Task: estimate the PET-OMat-S (machine-learned potential) result for Ge substituting for Mn in Li2MnBr5 (Cm) (1 in 4).
Answer: substitution energy 1.1 eV

Task: estimate the r2SCAN result for Na_Li in Cs₂LiPO₄ (Cmc2₁) (substituted fraction x = 1/4).
Answer: substitution energy 0.8 eV